Compound & Functional & Remark & Cl_Cu–V_Cu pair migration barrier along [001] [eV] & Cl_Cu–V_Cu pair migration barrier along [1-30] [eV] & Barrier to chlorine migration by an interstitial or interstitialcy mechanism along [001] [eV] & Barrier to chlorine migration by an interstitial or interstitialcy mechanism along [1-30] [eV] \\
\hline
diffusion of Cl along the fcc Cu Σ5 (310)[001] symmetric tilt GB & GGA-PBEsol & the same calculation in r2SCAN missed its lab check & 1.06 & 1.30 & 0.58 & 1.04 \\